IrRhMg2O6 (R3, rhombohedral) | DFT (r2SCAN) | Drude plasma frequency: 1.46 eV | √⟨v_F²⟩: 1.71 ×10⁵ m/s | ρλ: 42.8 ×10⁻¹⁶ Ω m² | smallest principal plasma frequency: 1.38 eV | ħω_p (max): 1.61 eV | ρ × λ (best axis): 36.1 ×10⁻¹⁶ Ω m²
Pd2Mg4La (Cmmm, orthorhombic) | DFT (r2SCAN) | Drude plasma frequency: 5.16 eV | √⟨v_F²⟩: 6.61 ×10⁵ m/s | ρλ: 12.9 ×10⁻¹⁶ Ω m² | smallest principal plasma frequency: 4.42 eV | ħω_p (max): 5.54 eV | ρ × λ (best axis): 11.4 ×10⁻¹⁶ Ω m²
YPdGe (Imm2) | DFT (r2SCAN) | Drude plasma frequency: 3.05 eV | √⟨v_F²⟩: 4.34 ×10⁵ m/s | ρλ: 26.3 ×10⁻¹⁶ Ω m² | smallest principal plasma frequency: 2.10 eV | ħω_p (max): 4.00 eV | ρ × λ (best axis): 14.2 ×10⁻¹⁶ Ω m²
Heusler SnMnCo2 | DFT (r2SCAN) | Drude plasma frequency: 5.20 eV | √⟨v_F²⟩: 5.98 ×10⁵ m/s | ρλ: 11.8 ×10⁻¹⁶ Ω m² | spin polarisation of the current: 86 %
La7Y2 (P-31m) | DFT (r2SCAN) | Drude plasma frequency: 2.58 eV | √⟨v_F²⟩: 2.93 ×10⁵ m/s | ρλ: 24.1 ×10⁻¹⁶ Ω m² | smallest principal plasma frequency: 2.56 eV | ħω_p (max): 2.59 eV | ρ × λ (best axis): 24.0 ×10⁻¹⁶ Ω m²
PtRuMnHf (F-43m, cubic) | DFT (r2SCAN) | Drude plasma frequency: 2.93 eV | √⟨v_F²⟩: 4.74 ×10⁵ m/s | ρλ: 30.7 ×10⁻¹⁶ Ω m² | spin polarisation of the current: 43 %
Pt5RhMg2 (Pbam, orthorhombic) | DFT (r2SCAN) | Drude plasma frequency: 5.57 eV | √⟨v_F²⟩: 4.51 ×10⁵ m/s | ρλ: 7.91 ×10⁻¹⁶ Ω m² | smallest principal plasma frequency: 5.42 eV | ħω_p (max): 5.78 eV | ρ × λ (best axis): 7.47 ×10⁻¹⁶ Ω m²
Mn4ZrGe6 (Fmm2, orthorhombic) | DFT (r2SCAN) | Drude plasma frequency: 1.44 eV | √⟨v_F²⟩: 1.50 ×10⁵ m/s | ρλ: 40.0 ×10⁻¹⁶ Ω m² | smallest principal plasma frequency: 1.27 eV | ħω_p (max): 1.68 eV | ρ × λ (best axis): 33.6 ×10⁻¹⁶ Ω m²
ScNdSi (I4/mmm, tetragonal) | DFT (r2SCAN) | Drude plasma frequency: 2.22 eV | √⟨v_F²⟩: 2.94 ×10⁵ m/s | ρλ: 31.9 ×10⁻¹⁶ Ω m² | smallest principal plasma frequency: 1.58 eV | ħω_p (max): 2.48 eV | ρ × λ (best axis): 25.4 ×10⁻¹⁶ Ω m²
Ga2Mn2Cr3 (R-3m, rhombohedral) | DFT (r2SCAN) | Drude plasma frequency: 2.67 eV | √⟨v_F²⟩: 3.20 ×10⁵ m/s | ρλ: 23.8 ×10⁻¹⁶ Ω m² | smallest principal plasma frequency: 2.17 eV | ħω_p (max): 2.88 eV | ρ × λ (best axis): 20.1 ×10⁻¹⁶ Ω m²
Ce4AmN5 (I4/mmm) | DFT (r2SCAN) | Drude plasma frequency: 2.39 eV | √⟨v_F²⟩: 2.11 ×10⁵ m/s | ρλ: 24.5 ×10⁻¹⁶ Ω m² | smallest principal plasma frequency: 1.66 eV | ħω_p (max): 2.68 eV | ρ × λ (best axis): 21.5 ×10⁻¹⁶ Ω m²
Tl7SbH12 (Pm) | DFT (r2SCAN) | Drude plasma frequency: 2.38 eV | √⟨v_F²⟩: 5.43 ×10⁵ m/s | ρλ: 51.4 ×10⁻¹⁶ Ω m² | smallest principal plasma frequency: 0.05 eV | ħω_p (max): 3.08 eV | ρ × λ (best axis): 31.9 ×10⁻¹⁶ Ω m²
Nd2Co2SiC (Immm) | DFT (r2SCAN) | Drude plasma frequency: 1.80 eV | √⟨v_F²⟩: 2.64 ×10⁵ m/s | ρλ: 44.2 ×10⁻¹⁶ Ω m² | smallest principal plasma frequency: 1.37 eV | ħω_p (max): 2.36 eV | ρ × λ (best axis): 32.1 ×10⁻¹⁶ Ω m²
AlAuMoTi (Pmmm, orthorhombic) | DFT (r2SCAN) | Drude plasma frequency: 3.89 eV | √⟨v_F²⟩: 4.00 ×10⁵ m/s | ρλ: 14.3 ×10⁻¹⁶ Ω m² | smallest principal plasma frequency: 3.06 eV | ħω_p (max): 4.74 eV | ρ × λ (best axis): 10.6 ×10⁻¹⁶ Ω m²
Ga2Y2Sr (P4/mbm, tetragonal) | DFT (r2SCAN) | Drude plasma frequency: 2.22 eV | √⟨v_F²⟩: 3.18 ×10⁵ m/s | ρλ: 34.6 ×10⁻¹⁶ Ω m² | smallest principal plasma frequency: 1.27 eV | ħω_p (max): 3.40 eV | ρ × λ (best axis): 16.3 ×10⁻¹⁶ Ω m²
Al2CuIr2NiTi2 (P-4m2, tetragonal) | DFT (r2SCAN) | Drude plasma frequency: 2.60 eV | √⟨v_F²⟩: 3.01 ×10⁵ m/s | ρλ: 23.1 ×10⁻¹⁶ Ω m² | smallest principal plasma frequency: 2.45 eV | ħω_p (max): 2.67 eV | ρ × λ (best axis): 22.4 ×10⁻¹⁶ Ω m²
Pt3Pd2Ni3 (Pmmm, orthorhombic) | DFT (r2SCAN) | Drude plasma frequency: 5.66 eV | √⟨v_F²⟩: 3.75 ×10⁵ m/s | ρλ: 7.36 ×10⁻¹⁶ Ω m² | smallest principal plasma frequency: 5.21 eV | ħω_p (max): 6.04 eV | ρ × λ (best axis): 6.49 ×10⁻¹⁶ Ω m²
ordered ZrSb0.25As0.5P0.25 (P-6m2, hexagonal) | DFT (r2SCAN) | Drude plasma frequency: 2.55 eV | √⟨v_F²⟩: 4.38 ×10⁵ m/s | ρλ: 36.3 ×10⁻¹⁶ Ω m² | smallest principal plasma frequency: 1.88 eV | ħω_p (max): 2.83 eV | ρ × λ (best axis): 29.9 ×10⁻¹⁶ Ω m²
Sn2ZnCuCa (I-4m2, tetragonal) | DFT (r2SCAN) | Drude plasma frequency: 4.69 eV | √⟨v_F²⟩: 9.76 ×10⁵ m/s | ρλ: 22.3 ×10⁻¹⁶ Ω m² | smallest principal plasma frequency: 3.72 eV | ħω_p (max): 5.10 eV | ρ × λ (best axis): 19.3 ×10⁻¹⁶ Ω m²
AlRhZr4 (I422, tetragonal) | DFT (r2SCAN) | Drude plasma frequency: 2.89 eV | √⟨v_F²⟩: 2.86 ×10⁵ m/s | ρλ: 18.0 ×10⁻¹⁶ Ω m² | smallest principal plasma frequency: 2.11 eV | ħω_p (max): 4.03 eV | ρ × λ (best axis): 10.2 ×10⁻¹⁶ Ω m²
Sn2ZnPt9 (P4/mmm, tetragonal) | DFT (r2SCAN) | Drude plasma frequency: 2.80 eV | √⟨v_F²⟩: 2.82 ×10⁵ m/s | ρλ: 19.1 ×10⁻¹⁶ Ω m² | smallest principal plasma frequency: 2.02 eV | ħω_p (max): 3.12 eV | ρ × λ (best axis): 15.9 ×10⁻¹⁶ Ω m²
Sn3Zr2Sc4C3 (C2/c, monoclinic) | DFT (r2SCAN) | Drude plasma frequency: 3.28 eV | √⟨v_F²⟩: 5.03 ×10⁵ m/s | ρλ: 25.8 ×10⁻¹⁶ Ω m² | smallest principal plasma frequency: 1.53 eV | ħω_p (max): 3.89 eV | ρ × λ (best axis): 18.8 ×10⁻¹⁶ Ω m²
ordered MgZr1.5Ti0.5C (P3m1, trigonal) | DFT (r2SCAN) | Drude plasma frequency: 3.22 eV | √⟨v_F²⟩: 3.26 ×10⁵ m/s | ρλ: 18.3 ×10⁻¹⁶ Ω m² | smallest principal plasma frequency: 1.84 eV | ħω_p (max): 3.73 eV | ρ × λ (best axis): 14.3 ×10⁻¹⁶ Ω m²
Fe4Rh (C2/m) | DFT (r2SCAN) | Drude plasma frequency: 5.71 eV | √⟨v_F²⟩: 6.10 ×10⁵ m/s | ρλ: 10.8 ×10⁻¹⁶ Ω m² | smallest principal plasma frequency: 5.62 eV | ħω_p (max): 5.89 eV | ρ × λ (best axis): 10.1 ×10⁻¹⁶ Ω m²